Simulation summary

HSE06 run on θ-aluminum oxide (C2/m, monoclinic), Vac_O-Vac_O complex, charge +1, spin 1/2, on the O site with 3 Al at a mean 1.83 Å and the O site with 3 Al at a mean 1.79 Å, about C1 symmetry, nucleus: O with 3 Al at 1.76 to 1.88 Å, 1.78 Å from the atom with the most spin (remark: this charge is never the stable one) finished: smallest-magnitude principal value of the ¹⁷O hyperfine tensor = -8.02 MHz, intermediate-magnitude principal value of the ¹⁷O hyperfine tensor = -8.27 MHz, largest-magnitude principal value of the ¹⁷O hyperfine tensor = -20.7 MHz, A_iso^core(¹⁷O) = 3.03 MHz
HSE06 run on α-quartz silica (P3_221, trigonal), F_i-S_O complex, charge 0, spin 1/2, about C1 symmetry, nucleus: O with 2 Si at 1.61 to 1.62 Å, 2.89 Å from the atom with the most spin finished: smallest-magnitude principal value of the ¹⁷O hyperfine tensor = -4.28 MHz, intermediate-magnitude principal value of the ¹⁷O hyperfine tensor = -4.31 MHz, largest-magnitude principal value of the ¹⁷O hyperfine tensor = -20.5 MHz, A_iso^core(¹⁷O) = 4.13 MHz
HSE06 run on monoclinic hafnia (P2_1/c, monoclinic), Sc_Hf center, charge +1, spin 1, about C1 symmetry, nucleus: O with 1 Sc at 2.16 Å and 2 Hf at 2.16 to 2.23 Å, with the most spin (remark: a lower, rearranged state exists) finished: smallest-magnitude principal value of the ¹⁷O hyperfine tensor = 38.4 MHz, intermediate-magnitude principal value of the ¹⁷O hyperfine tensor = 38.6 MHz, largest-magnitude principal value of the ¹⁷O hyperfine tensor = -145 MHz, A_iso^core(¹⁷O) = 51.7 MHz
HSE06 run on ordered Hf0.5Zr0.5O2 (Pc, monoclinic), Sc_Hf-C_O complex, polar orthorhombic phase, Hf and Zr in alternate (001) planes, charge 0, spin 1/2, on the O site with 2 Hf and 1 Zr at a mean 2.11 Å, about C1 symmetry, nucleus: O with 2 Hf at 2.10 to 2.22 Å and 2 Zr at 2.12 to 2.34 Å, 4.64 Å from the atom with the most spin (remark: this charge is never the stable one) finished: smallest-magnitude principal value of the ¹⁷O hyperfine tensor = -4.89 MHz, intermediate-magnitude principal value of the ¹⁷O hyperfine tensor = -4.91 MHz, largest-magnitude principal value of the ¹⁷O hyperfine tensor = -9.00 MHz, A_iso^core(¹⁷O) = 1.00 MHz
HSE06 run on m-zirconium dioxide, Te_O center, charge +1, spin 1/2, on the O site with 3 Zr at a mean 2.09 Å, about C1 symmetry, nucleus: O with 3 Zr at 2.11 to 2.37 Å and 1 Te at 2.40 Å, 2.4 Å from the atom with the most spin (remark: this charge is never the stable one) finished: smallest-magnitude principal value of the ¹⁷O hyperfine tensor = -33.5 MHz, intermediate-magnitude principal value of the ¹⁷O hyperfine tensor = -34.0 MHz, largest-magnitude principal value of the ¹⁷O hyperfine tensor = -110 MHz, A_iso^core(¹⁷O) = 21.7 MHz
HSE06 run on alpha-quartz germania, Vac_Ge-Hf_Ge complex, charge -1, spin 1/2, about C1 symmetry, nucleus: O with 1 O at 1.31 Å and 1 Hf at 2.57 Å, part of the defect and with the most spin finished: smallest-magnitude principal value of the ¹⁷O hyperfine tensor = 60.5 MHz, intermediate-magnitude principal value of the ¹⁷O hyperfine tensor = 63.8 MHz, largest-magnitude principal value of the ¹⁷O hyperfine tensor = -280 MHz, A_iso^core(¹⁷O) = 95.5 MHz